| crystal | space group | system | expt. | theory | remark | result |
|---|---|---|---|---|---|---|
| ilmenite SnCdO3 | No. 148 | gap: HSE06, wavelength: 589, thickness: 500 | - | r2SCAN with independent particles and HSE06's gap, at long wavelengths | - | long-wavelength refractive index (IPA) 1.99; long-wavelength birefringence in the independent-particle approximation 0.027 |
| Ti6RuTe2 | P-62m | - | - | r²SCAN | - | E_form -0.48 eV atom⁻¹ |
| B20 RhSi | - | - | density 8.3 g/cm³ (B20) | r²SCAN | - | mass density 8.48 g cm⁻³; energy above the lowest-energy combination of other phases 39 meV per atom; cohesive energy per atom 5.86 eV atom⁻¹; density of states at the Fermi energy 0.12 per eV per atom |
| Zr2TeO7 | P21/c | neutral O vacancy, O-rich | - | r²SCAN | - | energy of formation 1.60 eV |
| VMg2B5 | No. 166 | - | - | r²SCAN | - | mass density 3.32 g cm⁻³; energy above the lowest-energy combination of other phases 25 meV per atom; cohesive energy per atom 5.25 eV atom⁻¹; density of states at the Fermi energy 0.19 per eV per atom |
| Cu2Mg2Ca3As4 | No. 164 | - | - | r²SCAN | - | G-modulus 45 GPa; Young's modulus E 109 GPa |
| HgCuZr | No. 62 | - | - | r²SCAN | - | compression modulus 115 GPa |
| Os6Th2Sr2NaSi6 | No. 139 | - | - | r²SCAN | - | V/N 20.9 Å³ per atom |
| ordered Hf0.25Zr0.75O2 | No. 2 | - | - | r²SCAN | - | optical dielectric constant calculated with r2SCAN 4.78 |
| TiScSi | No. 129 | - | - | r²SCAN | - | mass density 3.67 g cm⁻³; cohesive energy per atom 5.20 eV atom⁻¹; density of states at the Fermi energy 0.606 per eV per atom |
| Mg16Ca7LiF48 | No. 1 | - | - | r²SCAN | the magnetic order is undecided | site magnetic moment (max.) 0.47 Bohr magnetons |
| AuYTe2 | No. 156 | - | - | r²SCAN | - | E_form -0.98 eV atom⁻¹ |
| Eu2Ca3C3P2 | No. 62 | - | - | r²SCAN | - | mass density 4.40 g cm⁻³; energy above the lowest-energy combination of other phases 35 meV per atom; cohesive energy per atom 4.80 eV atom⁻¹ |
| Ca7Cu16NiO32 | P2 | - | - | r2SCAN+U | the magnetic order is undecided | magnetic moment per atom 0.04 Bohr magnetons per atom |
| Th2NaS3 | No. 194 | - | - | r²SCAN | - | mass density 6.75 g cm⁻³; energy above the lowest-energy combination of other phases 142 meV per atom; cohesive energy per atom 5.49 eV atom⁻¹; density of states at the Fermi energy 0.44 per eV per atom |
| Zr6In2C | Fm-3m | (112) surface | - | r²SCAN | - | electron work function 3.57 eV |
| Tb2KI7 | No. 12 | - | - | r2SCAN+rVV10 | 4f moments left out | magnetic moment per atom 0.00 Bohr magnetons per atom |
| (100) Sc8SbO32As7 surface | No. 121 | - | - | r²SCAN | - | specific surface energy 0.96 J/m2 |
| Zn6Sr5NaO12 | No. 4 | - | - | r²SCAN | - | E_form -2.15 eV atom⁻¹ |
| Mn2C | I4/m | - | - | r²SCAN | - | E_form 0.12 eV atom⁻¹ |
| MoCr5Sc4O24 | No. 18 | - | - | r2SCAN+rVV10 | - | V/N 16.0 Å³ per atom |
| Sn2AgPd5 | No. 55 | - | - | r²SCAN | - | mass density 11.12 g cm⁻³; energy above the lowest-energy combination of other phases 32 meV per atom; cohesive energy per atom 4.15 eV atom⁻¹; density of states at the Fermi energy 0.45 per eV per atom |
| (210) AlGaMg surface | No. 62 | slab: large | - | BEEF-vdW, on RPBE's structures | - | energy of adsorption E_ad of chlorine at the BEEF-vdW level -1.40 eV; adsorption energy ΔE_ads of OH calculated with the BEEF-vdW functional -1.30 eV; BEEF-vdW adsorption energy of Cl relative to that of OH -0.10 eV |
| Cr2AgF7 | No. 74 | - | - | r²SCAN | - | E_form -2.71 eV atom⁻¹ |